First-principles data

| crystal | space group | system | functional | remark | result |
|---|---|---|---|---|---|
| Ba₃AsN | P6₃/mmc | valence-band holes | HSE06+SOC | - | 600 K Seebeck coefficient when doped to 1e+18 carriers per cubic centimeter 473 μV/K; 600 K Seebeck coefficient when doped to 1e+19 carriers per cubic centimeter 283 μV/K; 600 K Seebeck coefficient when doped to 1e+20 carriers per cubic centimeter 138 μV/K; 600 K Seebeck coefficient when doped to 1e+21 carriers per cubic centimeter 90 μV/K |
| SnCuAsS₄ | Imma | valence-band holes | r2SCAN+SOC | The undoped crystal's own electrons and holes change the coefficient by 10 μV/K or more up to 10¹⁸ per cm³ at 300 K, up to 10¹⁹ at 600 K and up to 10²⁰ at 900 K, and the second set's often at heavier doping and lower temperature too. Those values, of which some even have their sign reversed, hang on the gap, and on giving electrons and holes the same relaxation time. r2SCAN usually makes a gap too narrow. HSE06 gives these bands a gap of 0.66 eV | max. power factor/τ (T = 300 K) 20 ×10¹⁰ W/(m K² s); max. power factor/τ (T = 600 K) 38 ×10¹⁰ W/(m K² s); max. power factor/τ (T = 900 K) 49 ×10¹⁰ W/(m K² s) |
| BaGdFe2O5 | Pmma | - | r2SCAN+U | - | frequency of the highest phonon mode 679 cm⁻¹; highest zone-center longitudinal optical phonon frequency 672 cm⁻¹; DOS-weighted average phonon frequency ω_av 286 cm⁻¹; Debye temperature from the mean phonon frequency 548 K; largest gap in the vibrational density of states (VDOS) 0 cm⁻¹; vibrational zero-point energy 53.1 meV atom⁻¹ |
| HfCaN₂ | R3̄m | - | DFT (r2SCAN) | - | average on-site harmonic force constant for calcium 159 N/m; average on-site harmonic force constant for hafnium 276 N/m; average on-site harmonic force constant for nitrogen 189 N/m |
| Na₃InP₂O₈ | C2/m | - | DFT (r2SCAN) | - | ε_∞ 2.64; ionic part of the relative permittivity 9.71; refractive index 1.62; Δn 0.051; R (below E_g) 0.057; electronic dipole polarizability 14.0 Å³ per formula unit |
| Cd₃Te₂S | P3m1 | - | r2SCAN and r2SCAN+rVV10 | - | static dielectric constant κ 10.6 |
| Ba₂GeTe₂Se₂ | P2₁/m | temperature: 600 K | r2SCAN+rVV10 | - | cubic-to-harmonic force ratio in percent at classical thermal displacements 29; four-phonon scattering as a percentage of all scattering of heat-carrying phonons 17; percentage contribution of tunneling to thermal conductivity 27 |
| BaB₄O₇ | Pnma | - | DFT (r2SCAN) | - | conduction-band Fröhlich electron–phonon coupling constant 3.96; electron polaron binding energy 354 meV; effective mass of the electron polaron 5.2 m0; dimensionless Fröhlich hole–phonon coupling constant 6.56; effective LO phonon energy ħω_LO 85 meV |
| MgBi₂F₁₂ | P1̄ | n-type conduction | r2SCAN+SOC | - | 300 K Seebeck coefficient when doped to 1e+18 carriers per cubic centimeter -488 μV/K; 300 K Seebeck coefficient when doped to 1e+19 carriers per cubic centimeter -292 μV/K; 300 K Seebeck coefficient when doped to 1e+20 carriers per cubic centimeter -120 μV/K; 300 K Seebeck coefficient when doped to 1e+21 carriers per cubic centimeter -29 μV/K |
| ZrMnBa₂O₆ | Fm3̄m | - | r2SCAN+U | - | rms atomic displacement of barium per Cartesian direction at 0 K 0.033 angstrom; rms atomic displacement of manganese per Cartesian direction at 0 K 0.034 angstrom; rms atomic displacement of zirconium per Cartesian direction at 0 K 0.031 angstrom; rms atomic displacement of oxygen per Cartesian direction at 0 K 0.056 angstrom |
| GaCdSbSe | R3m | - | r2SCAN+rVV10 | - | vibrational Helmholtz energy A_vib at 50 K 24 meV atom⁻¹; vibrational Helmholtz energy A_vib at 100 K 18 meV atom⁻¹; vibrational Helmholtz energy A_vib at 200 K -8 meV atom⁻¹; vibrational Helmholtz energy A_vib at 298 K -44 meV atom⁻¹; vibrational Helmholtz energy A_vib at 600 K -200 meV atom⁻¹; vibrational Helmholtz energy A_vib at 1000 K -466 meV atom⁻¹ |
| CaFe2O4-type Y₂SrO₄ | - | - | DFT (r2SCAN) | - | r.m.s. amplitude of vibration of strontium parallel to the a axis at 298 K 0.082 angstrom; √⟨u_b²⟩ of Sr at 298 K 0.079 angstrom; root-mean-square displacement of strontium along the c axis at 298 K 0.081 angstrom; r.m.s. amplitude of vibration of yttrium parallel to the a axis at 298 K 0.069 angstrom; √⟨u_b²⟩ of Y at 298 K 0.060 angstrom; root-mean-square displacement of yttrium along the c axis at 298 K 0.065 angstrom |
| CdI2-type NiO₂ | - | - | r2SCAN+U+rVV10 | - | percent a-axis strain at 1% volumetric strain 0.04; percent c-axis strain at 1% volumetric strain 0.91 |
| CuCrF5 | C2/c | - | r2SCAN+U | has imaginary modes | min. phonon freq. (imag. as negative) -56 cm⁻¹; frequency of the highest phonon mode 737 cm⁻¹; highest zone-center longitudinal optical phonon frequency 737 cm⁻¹ |
| filled skutterudite Fe₄ThP₁₂ | - | - | DFT (r2SCAN) | - | vibrational Helmholtz energy A_vib at 50 K 58 meV atom⁻¹; vibrational Helmholtz energy A_vib at 100 K 57 meV atom⁻¹; vibrational Helmholtz energy A_vib at 200 K 50 meV atom⁻¹; vibrational Helmholtz energy A_vib at 298 K 35 meV atom⁻¹; vibrational Helmholtz energy A_vib at 600 K -51 meV atom⁻¹; vibrational Helmholtz energy A_vib at 1000 K -221 meV atom⁻¹ |
| ZnBa₂Se₃ | Pnma | - | r2SCAN+rVV10 | - | ΔH_f -1.89 eV/atom |
| Zr9V4S | Cmcm | - | DFT (r2SCAN) | - | vibrational Helmholtz energy A_vib at 50 K 27 meV atom⁻¹; vibrational Helmholtz energy A_vib at 100 K 23 meV atom⁻¹; vibrational Helmholtz energy A_vib at 200 K 2 meV atom⁻¹; vibrational Helmholtz energy A_vib at 298 K -29 meV atom⁻¹; vibrational Helmholtz energy A_vib at 600 K -170 meV atom⁻¹; vibrational Helmholtz energy A_vib at 1000 K -417 meV atom⁻¹ |
| Fe₂SrO₄ | P2₁/c | - | r2SCAN+U | - | first-neighbor distance r(Fe–O) 1.83 angstrom; first-neighbor distance r(Sr–O) 2.42 angstrom |
| ordered MgTe₀.₈Se₀.₂ | P3m1 | - | r2SCAN and r2SCAN+rVV10 | signs depend on the cell's orientation | linear electro-optic coefficient r13 -0.48 pm/V; linear electro-optic coefficient r51 -0.40 pm/V; linear electro-optic coefficient r33 -0.21 pm/V; linear electro-optic coefficient r22 0.08 pm/V |
| FeBa₂O₄ | P2₁/c | temperature: 300 K | r2SCAN+U | - | frequency at which the normalised accumulated lattice thermal conductivity for 100 nm crystallites reaches 50% 44 cm⁻¹; frequency at which the normalised accumulated lattice thermal conductivity for 100 nm crystallites reaches 90% 305 cm⁻¹ |
| CrAgP₂Se₆ | C2 | - | r2SCAN+rVV10 and PBEsol+U | - | strongest infrared line wavenumber 428 cm⁻¹; intensity of the strongest infrared line 421 km/mol; ΣI_IR 1339 km/mol; highest polar LO phonon frequency 495 cm⁻¹ |
| Ag₄SiO₄ | P4₂/n | - | DFT (r2SCAN) | - | static dielectric constant κ 8.9 |
| catamarcaite (Cu₆GeWS₈) | - | temperature: 600 K | DFT (r2SCAN) | - | median free path ℓ of the phonons that carry heat 72 nm; median v_g of heat-carrying phonons 2.2 km/s; median phonon lifetime (heat-carrying modes) 30 ps |
| Sr₂Ba₂As₂O | I4/mmm | - | r2SCAN+rVV10 | - | average on-site harmonic force constant for barium 53 N/m; average on-site harmonic force constant for strontium 97 N/m; average on-site harmonic force constant for arsenic 60 N/m; average on-site harmonic force constant for oxygen 97 N/m |